Simulation summary

tungsten (W) (Im-3m, no. 229), in tension along [221], other stresses relaxed / DFT-PBEsol (remark: not checked against measurements) / nominal tensile strain at the stress maximum 25 %
silicon dioxide (SiO<sub>2</sub>) (P3<sub>1</sub>21, no. 152), α-quartz structure, in tension along [10-1-1], other stresses relaxed / RPBE (remark: not checked against measurements; the structure may change to another form before the highest stress; the functionals may not fail in the same way; the indices depend on the axes' setting, which may be turned 180° about c from the usual one) / nominal tensile strain at the stress maximum 28.9 %
GaAs (F-43m), in tension along [211], other stresses relaxed / DFT-PBEsol (remark: not checked against measurements) / nominal tensile strain at the stress maximum 18.8 %
niobium mononitride (NbN) (Fm-3m, no. 225), in tension along [111], other stresses relaxed / DFT (r2SCAN) (remark: not checked against measurements; in r2SCAN the structure is unstable, or nearly so, even before it's strained; another distortion may set in much earlier; earlier instabilities weren't tested) / nominal tensile strain at the stress maximum 52.5 %
tungsten carbide (WC) (P-6m2, no. 187), WC-type structure, in tension along [2-1-10], other stresses relaxed / DFT-PBEsol (remark: not checked against measurements) / nominal tensile strain at the stress maximum 22.5 %
AuAl2 (Fm-3m), fluorite-type structure, in tension along [100], other stresses relaxed / DFT (r2SCAN) (remark: not checked against measurements; in r2SCAN an instability sets in before the peak) / nominal tensile strain at the stress maximum 35 %
Ni (Fm-3m), in tension along [110], other stresses relaxed / DFT-PBEsol (remark: not checked against measurements) / nominal tensile strain at the stress maximum 8.5 %
TiSi2 (Fddd), C54 structure, axes b < a < c, in tension along [011], other stresses relaxed / RPBE (remark: not checked against measurements; in r2SCAN an instability sets in before the peak) / nominal tensile strain at the stress maximum 17.5 %
platinum dialuminide (PtAl<sub>2</sub>) (Fm-3m, no. 225), fluorite-type structure, in tension along [110], other stresses relaxed / DFT-PBEsol (remark: not checked against measurements; in r2SCAN an instability sets in before the peak; the crystal gives way abruptly) / nominal tensile strain at the stress maximum 18.8 %
BTO (BaTiO<sub>3</sub>) (P4mm, no. 99), tetragonal perovskite structure, in tension along [110], other stresses relaxed / RPBE (remark: not checked against measurements; in r2SCAN the structure is unstable, or nearly so, even before it's strained; another distortion may set in much earlier; earlier instabilities weren't tested) / nominal tensile strain at the stress maximum 42.5 %
boron nitride (BN) (P6<sub>3</sub>/mmc, no. 194), layered hexagonal structure, in tension along [0001], other stresses relaxed / optB88-vdW (remark: not checked against measurements) / nominal tensile strain at the stress maximum 17.5 %
titanium mononitride (TiN) (Fm-3m, no. 225), in tension along [210], other stresses relaxed / DFT (r2SCAN) (remark: not checked against measurements; in r2SCAN an instability sets in before the peak) / nominal tensile strain at the stress maximum 15 %
nickel monoaluminide (NiAl) (Pm-3m, no. 221), in tension along [111], other stresses relaxed / DFT (r2SCAN) (remark: not checked against measurements; in r2SCAN an instability sets in before the peak) / nominal tensile strain at the stress maximum 25 %
aluminum (Al) (Fm-3m, no. 225), in tension along [100], other stresses relaxed / RPBE (remark: not checked against measurements; in r2SCAN an instability sets in before the peak) / nominal tensile strain at the stress maximum 35 %
gallium(III) phosphide (GaP) (F-43m, no. 216), in tension along [111], other stresses relaxed / RPBE (remark: not checked against measurements) / nominal tensile strain at the stress maximum 14.2 %
RuAl (Pm-3m), in tension along [111], other stresses relaxed / DFT-PBEsol (remark: not checked against measurements; in r2SCAN an instability sets in before the peak) / nominal tensile strain at the stress maximum 17.5 %
SiC (P63mc), 4H polytype, in tension along [10-11], other stresses relaxed / DFT-PBEsol (remark: not checked against measurements) / nominal tensile strain at the stress maximum 20 %
niobium trialuminide (NbAl<sub>3</sub>) (I4/mmm, no. 139), D022 structure, in tension along [110], other stresses relaxed / RPBE (remark: not checked against measurements) / nominal tensile strain at the stress maximum 20 %
Ir (Fm-3m), in tension along [100], other stresses relaxed / RPBE (remark: not checked against measurements; in r2SCAN an instability sets in before the peak) / nominal tensile strain at the stress maximum 22.5 %
Ru<sub>2</sub>Al<sub>3</sub> (I4/mmm, no. 139), Os2Al3-type structure, in tension along [001], other stresses relaxed / DFT (r2SCAN) (remark: not checked against measurements) / nominal tensile strain at the stress maximum 16.2 %
hafnia (HfO<sub>2</sub>) (P2<sub>1</sub>/c, no. 14), baddeleyite structure, axes a < b < c, β = 100°, in tension along [100], other stresses relaxed / DFT (r2SCAN) (remark: not checked against measurements) / nominal tensile strain at the stress maximum 11.2 %
molybdenum phosphide (MoP) (P-6m2, no. 187), WC-type structure, in tension along [10-10], other stresses relaxed / DFT-PBEsol (remark: not checked against measurements) / nominal tensile strain at the stress maximum 18.4 %
zirconium mononitride (ZrN) (Fm-3m, no. 225), in tension along [100], other stresses relaxed / DFT-PBEsol (remark: not checked against measurements; in r2SCAN an instability sets in before the peak) / nominal tensile strain at the stress maximum 12.5 %
carbon (C) (Fd-3m, no. 227), in tension along [210], other stresses relaxed / DFT (r2SCAN) (remark: not checked against measurements; in r2SCAN an instability sets in before the peak) / nominal tensile strain at the stress maximum 25 %
ruthenium metal (Ru) (Fm-3m, no. 225), in tension along [111], other stresses relaxed / RPBE (remark: not checked against measurements; in r2SCAN an instability sets in before the peak) / nominal tensile strain at the stress maximum 20 %
rhodium metal (Rh) (Fm-3m, no. 225), in tension along [100], other stresses relaxed / RPBE (remark: not checked against measurements; in r2SCAN an instability sets in before the peak) / nominal tensile strain at the stress maximum 30 %
tungsten disilicide (WSi<sub>2</sub>) (I4/mmm, no. 139), C11b structure, in tension along [100], other stresses relaxed / RPBE (remark: not checked against measurements; in r2SCAN an instability sets in before the peak) / nominal tensile strain at the stress maximum 13.8 %
Si3N4 (P63/m), β-Si3N4-type structure, in tension along [10-11], other stresses relaxed / RPBE (remark: not checked against measurements) / nominal tensile strain at the stress maximum 22.5 %
tantalum metal (Ta) (Im-3m, no. 229), in tension along [211], other stresses relaxed / DFT-PBEsol (remark: not checked against measurements) / nominal tensile strain at the stress maximum 17.5 %
LiTaO3 (R3c), LiNbO3-type structure, in tension along [10-1-1], other stresses relaxed / DFT (r2SCAN) (remark: not checked against measurements) / nominal tensile strain at the stress maximum 8.8 %
TiAl (P4/mmm), L10 structure, in tension along [001], other stresses relaxed / DFT-PBEsol (remark: not checked against measurements; in r2SCAN an instability sets in before the peak) / nominal tensile strain at the stress maximum 37.5 %
In (I4/mmm), body-centred tetragonal structure, in tension along [100], other stresses relaxed / DFT (r2SCAN) (remark: not checked against measurements; in r2SCAN the structure is unstable, or nearly so, even before it's strained; so low a stress is rough, and there may be a later peak; the functionals may not fail in the same way; earlier instabilities weren't tested; the crystal gives way abruptly) / nominal tensile strain at the stress maximum 2.5 %